Simulation summary

We ran DFT-LDA on cubic PbCo (#221) and found that its mean density of states in a window of roughly ±0.2 eV centred on EF is 1.086 states/eV per atom, its average Fermi velocity is 2.795 10⁵ m/s, its spin polarisation in the vicinity of the Fermi level is -47.83 % and its highest spin magnetic moment among all atomic sites is 0.789 Bohr magnetons. We ran rVV10 on tetragonal ZnPb2F6 (#139) and found that its average electron effective mass is 0.83 m_0.